Niobium substituting for tantalum (next to 12 Pd) in Ta$_{3}$Pd$_{7}$Au$_{2}$ (I4/mmm) (1 in 6) was studied in DFT (r2SCAN), where its N(E) within ~0.4 eV of E$_{F}$ equals 0.480 states/eV per atom.

Neutral oxygen in an interstitial position in Ti$_{5}$Ta$_{2}$Pd (Fmm2) (32-atom cell) was studied in DFT (r2SCAN), where its N(E) within ~0.4 eV of E$_{F}$ equals 1.165 states/eV per atom.

Within HLE17, Ti$_{4}$IrCo (P4/mmm) is found to have a N(E) within ~0.4 eV of E$_{F}$ of 0.802 states/eV per atom, a DOS spin polarization near E$_{F}$ of 8.11 % and a largest single-site spin moment (m$_{max}$) of 1.287 μ_B.

Tungsten substituting for zirconium in ZrTi$_{4}$Co (P4/mmm) (1 in 4) was studied in HSE03, where its N(E) within ~0.4 eV of E$_{F}$ equals 0.846 states/eV per atom, its DOS spin polarization near E$_{F}$ equals 2.87 %, its net magnetic moment of the simulation cell (spin only) equals 2.084 μ_B and its largest single-site spin moment (m$_{max}$) equals 1.533 μ_B.

The neutral gallium vacancy in Hf$_{2}$GaN (R3m) (28-atom cell) was studied in DFT (r2SCAN), where its N(E) within ~0.4 eV of E$_{F}$ equals 0.418 states/eV per atom.

Within DFT (LDA), Au$_{2}$Ga$_{2}$Sn (P6$_{3}$/mmc) is found to have a N(E) within ~0.4 eV of E$_{F}$ of 0.336 states/eV per atom.

Within hybrid DFT (HSE06), a neutral C-on-P antisite in Nb4AlC2P (P-6m2) (32-atom cell) is found to have a N(E) within ~0.4 eV of E$_{F}$ of 0.312 states/eV per atom.

Within DFT (PBEsol), neutral boron in an interstitial position in anti-CdI2-type CTa$_{2}$ (27-atom cell) is found to have a N(E) within ~0.4 eV of E$_{F}$ of 0.290 states/eV per atom.

Within hybrid DFT (HSE06), the neutral rhodium vacancy in Mg$_{2}$ZrRh (C2/m) (32-atom cell) is found to have a N(E) within ~0.4 eV of E$_{F}$ of 0.454 states/eV per atom.

Within BEEF-vdW, Sr substituting for Ba in Ba2TiRuO6 (I4/mmm) (1 in 6) is found to have a N(E) within ~0.4 eV of E$_{F}$ of 0.274 states/eV per atom, a DOS spin polarization near E$_{F}$ of -66.64 %, a net magnetic moment of the simulation cell (spin only) of 6.001 μ_B and a largest single-site spin moment (m$_{max}$) of 1.371 μ_B.

Within HSEsol, Sc$_{2}$AlN (P6$_{3}$/mmc) is found to have a N(E) within ~0.4 eV of E$_{F}$ of 0.404 states/eV per atom, a VRH shear modulus G of 89.52 GPa, a Young's modulus E in the Hill approximation of 215.3 GPa, an elastic stiffness coefficient c$_{11}$ of 240.8 GPa, an elastic stiffness coefficient c$_{12}$ of 63.34 GPa and an elastic stiffness coefficient c$_{13}$ of 56.33 GPa.

Pt12Ni3Cu (P4/mmm) was studied in OFR2, where its N(E) within ~0.4 eV of E$_{F}$ equals 1.265 states/eV per atom, its DOS spin polarization near E$_{F}$ equals -26.05 % and its largest single-site spin moment (m$_{max}$) equals 0.737 μ_B.

Within SOGGA11, the neutral germanium vacancy in Fe$_{4}$CoGe$_{2}$ (R$\bar{3}$m) (28-atom cell) is found to have a N(E) within ~0.4 eV of E$_{F}$ of 0.908 states/eV per atom, a DOS spin polarization near E$_{F}$ of -4.93 % and a largest single-site spin moment (m$_{max}$) of 2.352 μ_B.

Within HISS, La$_{2}$MnIr$_{3}$Si$_{4}$ (C222) is found to have a N(E) within ~0.4 eV of E$_{F}$ of 0.424 states/eV per atom, a DOS spin polarization near E$_{F}$ of 2.66 % and a largest single-site spin moment (m$_{max}$) of 4.024 μ_B.

Within MS-PBEl, rubidium substituting for barium in Ba$_{2}$IrO$_{4}$ (I4/mmm) (1 in 10) is found to have a N(E) within ~0.4 eV of E$_{F}$ of 0.492 states/eV per atom.

Within N12, a neutral Pd-on-Mg antisite in MgTi2Pd4Zn (R-3m) (32-atom cell) is found to have a N(E) within ~0.4 eV of E$_{F}$ of 0.920 states/eV per atom.

Within BEEF-vdW, the neutral tantalum vacancy in TaPt$_{4}$ (C2/m) (30-atom cell) is found to have a N(E) within ~0.4 eV of E$_{F}$ of 0.987 states/eV per atom.

Within r2SCAN+rVV10, niobium substituting for hafnium in Hf$_{4}$InSn (P4/mcc) (1 in 16) is found to have a N(E) within ~0.4 eV of E$_{F}$ of 0.597 states/eV per atom.

Within mBEEF, Pt substituting for Pd (next to 3 Ga, 4 Pd, 3 Sc and 1 Zr) in ScZrPd4Ga2 (P-6m2) (1 in 16) is found to have a N(E) within ~0.4 eV of E$_{F}$ of 0.532 states/eV per atom.

Within hybrid DFT (HSE06), tin substituting for gallium in Hf$_{4}$FeGa (P4/mcc) (1 in 4) is found to have a N(E) within ~0.4 eV of E$_{F}$ of 0.619 states/eV per atom.

Within HSE12s, Y$_{5}$Si$_{3}$ (P6$_{3}$/mcm) is found to have a N(E) within ~0.4 eV of E$_{F}$ of 0.478 states/eV per atom.

CaGa$_{3}$Al (I4mm) was studied in SOGGA, where its N(E) within ~0.4 eV of E$_{F}$ equals 0.261 states/eV per atom.

Ga substituting for Au in Hf4AuGeN2 (P-6m2) (1 in 4) was studied in hybrid DFT (HSE06) (remark: doubtful), where its N(E) within ~0.4 eV of E$_{F}$ equals 0.310 states/eV per atom.

Within DFT (PBEsol), the neutral aluminum vacancy in YbCuAl$_{2}$ (C2/m) (36-atom cell) (remark: doubtful: the average over energy may be far from the value at the Fermi level itself, and can even change the other way) is found to have a N(E) within ~0.4 eV of E$_{F}$ of 2.686 states/eV per atom.

Within MS1, Nb$_{2}$Mn$_{2}$FeAl (Cmcm) is found to have a N(E) within ~0.4 eV of E$_{F}$ of 0.835 states/eV per atom, a DOS spin polarization near E$_{F}$ of 13.80 % and a largest single-site spin moment (m$_{max}$) of 1.848 μ_B.

ScHf$_{2}$B$_{6}$ (P$\bar{3}$1m) was studied in rSCAN, where its N(E) within ~0.4 eV of E$_{F}$ equals 0.167 states/eV per atom.

Within hybrid DFT (HSE06), the neutral arsenic vacancy (site 1 of 2) in Sc$_{6}$SbAs$_{3}$S$_{2}$ (P$\bar{1}$) (36-atom cell) is found to have a N(E) within ~0.4 eV of E$_{F}$ of 0.312 states/eV per atom.

Within DFT (r2SCAN), TiV$_{3}$In$_{2}$C$_{2}$ (P3m1) is found to have a N(E) within ~0.4 eV of E$_{F}$ of 0.607 states/eV per atom.

Within SCAN+rVV10, the neutral sulfur vacancy (site 1 of 3) in NbPtS$_{3}$Se (Pm) (24-atom cell) is found to have a N(E) within ~0.4 eV of E$_{F}$ of 0.283 states/eV per atom.

Al substituting for In (site 2 of 2) in Ni6In2SnSb (P2) (1 in 6) was studied in HSE12, where its N(E) within ~0.4 eV of E$_{F}$ equals 0.340 states/eV per atom.

Within rMS-RPBEl, scandium substituting for iridium in rutile iridium dioxide (1 in 8) is found to have a N(E) within ~0.4 eV of E$_{F}$ of 0.478 states/eV per atom.

ordered MoRh$_{6}$Sn$_{0.5}$Ge$_{0.5}$ (I4/mmm) was studied in vdW-DF3-opt1, where its N(E) within ~0.4 eV of E$_{F}$ equals 0.724 states/eV per atom and its ΔE$_{mix}$ vs. P4/mmm MoRh$_{6}$Sn and P4/mmm MoRh$_{6}$Ge equals 6.308 meV per atom.